We ran r2SCAN meta-GGA on Sc<sub>4</sub>C<sub>2</sub>TeS (P-6m2) and found that its free-carrier plasma frequency is 2.83 eV, its √⟨v_F²⟩ is 5.44 ×10⁵ m/s, its electrical resistivity times electron MFP is 35.9 ×10⁻¹⁶ Ω m², its ħω_p,min is 0.39 eV, its maximum plasma frequency is 3.45 eV and its ρλ product along the best axis is 24.2 ×10⁻¹⁶ Ω m².
We ran r2SCAN meta-GGA on Sc<sub>7</sub>Zr<sub>2</sub> (P-31m) and found that its free-carrier plasma frequency is 2.02 eV, its √⟨v_F²⟩ is 1.81 ×10⁵ m/s, its electrical resistivity times electron MFP is 23.5 ×10⁻¹⁶ Ω m², its ħω_p,min is 1.78 eV, its maximum plasma frequency is 2.13 eV and its ρλ product along the best axis is 21.7 ×10⁻¹⁶ Ω m².
When Ag4SnTe5 (I4/m) is calculated with r²SCAN+rVV10, the free-carrier plasma frequency is 4.53 eV, the √⟨v_F²⟩ is 6.25 ×10⁵ m/s, the electrical resistivity times electron MFP is 15.7 ×10⁻¹⁶ Ω m², the ħω_p,min is 4.24 eV, the maximum plasma frequency is 5.06 eV and the ρλ product along the best axis is 12.6 ×10⁻¹⁶ Ω m².
We ran r2SCAN meta-GGA on CaMg7 (Fm-3m) and found that its free-carrier plasma frequency is 7.04 eV, its √⟨v_F²⟩ is 9.50 ×10⁵ m/s and its electrical resistivity times electron MFP is 9.77 ×10⁻¹⁶ Ω m².
We ran r2SCAN meta-GGA on OsO2 (P42/mnm) and found that its free-carrier plasma frequency is 3.44 eV, its √⟨v_F²⟩ is 3.71 ×10⁵ m/s, its electrical resistivity times electron MFP is 16.8 ×10⁻¹⁶ Ω m², its ħω_p,min is 3.19 eV, its maximum plasma frequency is 3.56 eV and its ρλ product along the best axis is 15.8 ×10⁻¹⁶ Ω m².
When Ba<sub>2</sub>PdAl (R3m) is calculated with r²SCAN+rVV10, the free-carrier plasma frequency is 2.85 eV, the √⟨v_F²⟩ is 3.97 ×10⁵ m/s, the electrical resistivity times electron MFP is 27.8 ×10⁻¹⁶ Ω m², the ħω_p,min is 1.98 eV, the maximum plasma frequency is 3.19 eV and the ρλ product along the best axis is 22.7 ×10⁻¹⁶ Ω m².
We ran r2SCAN meta-GGA on Ca<sub>2</sub>La<sub>3</sub> (R-3m) and found that its free-carrier plasma frequency is 2.45 eV, its √⟨v_F²⟩ is 3.09 ×10⁵ m/s, its electrical resistivity times electron MFP is 26.8 ×10⁻¹⁶ Ω m², its ħω_p,min is 2.37 eV, its maximum plasma frequency is 2.60 eV and its ρλ product along the best axis is 25.0 ×10⁻¹⁶ Ω m².
When Ca<sub>3</sub>CuAl<sub>3</sub>Ge<sub>2</sub> (P-62m) is calculated with r2SCAN meta-GGA, the free-carrier plasma frequency is 2.74 eV, the √⟨v_F²⟩ is 5.70 ×10⁵ m/s, the electrical resistivity times electron MFP is 38.7 ×10⁻¹⁶ Ω m², the ħω_p,min is 2.70 eV, the maximum plasma frequency is 2.76 eV and the ρλ product along the best axis is 35.9 ×10⁻¹⁶ Ω m².
When YFe (R-3m) is calculated with r²SCAN+rVV10, the free-carrier plasma frequency is 3.34 eV, the √⟨v_F²⟩ is 3.42 ×10⁵ m/s, the electrical resistivity times electron MFP is 16.5 ×10⁻¹⁶ Ω m², the ħω_p,min is 2.61 eV, the maximum plasma frequency is 3.64 eV and the ρλ product along the best axis is 13.1 ×10⁻¹⁶ Ω m².
When YNi2GeP (I4mm) is calculated with r2SCAN meta-GGA, the free-carrier plasma frequency is 4.78 eV, the √⟨v_F²⟩ is 5.56 ×10⁵ m/s, the electrical resistivity times electron MFP is 12.3 ×10⁻¹⁶ Ω m², the ħω_p,min is 4.18 eV, the maximum plasma frequency is 5.79 eV and the ρλ product along the best axis is 9.12 ×10⁻¹⁶ Ω m².
When Ni<sub>3</sub>Rh<sub>7</sub> (C2/m) is calculated with r2SCAN meta-GGA, the free-carrier plasma frequency is 5.58 eV, the √⟨v_F²⟩ is 3.76 ×10⁵ m/s, the electrical resistivity times electron MFP is 6.72 ×10⁻¹⁶ Ω m², the ħω_p,min is 4.97 eV, the maximum plasma frequency is 6.07 eV and the ρλ product along the best axis is 5.82 ×10⁻¹⁶ Ω m².
When Mn<sub>6</sub>Ga<sub>2</sub>C (P4/mmm) is calculated with r2SCAN meta-GGA, the free-carrier plasma frequency is 3.42 eV, the √⟨v_F²⟩ is 3.43 ×10⁵ m/s, the electrical resistivity times electron MFP is 16.5 ×10⁻¹⁶ Ω m², the ħω_p,min is 3.21 eV, the maximum plasma frequency is 3.52 eV and the ρλ product along the best axis is 15.8 ×10⁻¹⁶ Ω m².
When CuGeP<sub>2</sub> (I-42d) is calculated with r2SCAN meta-GGA, the free-carrier plasma frequency is 4.36 eV, the √⟨v_F²⟩ is 4.82 ×10⁵ m/s, the electrical resistivity times electron MFP is 14.3 ×10⁻¹⁶ Ω m², the ħω_p,min is 4.25 eV, the maximum plasma frequency is 4.56 eV and the ρλ product along the best axis is 14.0 ×10⁻¹⁶ Ω m².
We ran r2SCAN meta-GGA on ScTi<sub>4</sub>N<sub>6</sub> (Cmcm) and found that its free-carrier plasma frequency is 2.55 eV, its √⟨v_F²⟩ is 4.06 ×10⁵ m/s, its electrical resistivity times electron MFP is 33.7 ×10⁻¹⁶ Ω m², its ħω_p,min is 1.21 eV, its maximum plasma frequency is 3.93 eV and its ρλ product along the best axis is 15.0 ×10⁻¹⁶ Ω m².
When Zr<sub>2</sub>NiCu (Pm) is calculated with r2SCAN meta-GGA, the free-carrier plasma frequency is 2.83 eV, the √⟨v_F²⟩ is 2.56 ×10⁵ m/s, the electrical resistivity times electron MFP is 17.3 ×10⁻¹⁶ Ω m², the ħω_p,min is 2.57 eV, the maximum plasma frequency is 3.27 eV and the ρλ product along the best axis is 13.6 ×10⁻¹⁶ Ω m².
When CaAg<sub>3</sub>Au (I4mm) is calculated with r2SCAN meta-GGA, the free-carrier plasma frequency is 5.36 eV, the √⟨v_F²⟩ is 7.86 ×10⁵ m/s, the electrical resistivity times electron MFP is 15.2 ×10⁻¹⁶ Ω m², the ħω_p,min is 4.59 eV, the maximum plasma frequency is 6.64 eV and the ρλ product along the best axis is 10.0 ×10⁻¹⁶ Ω m².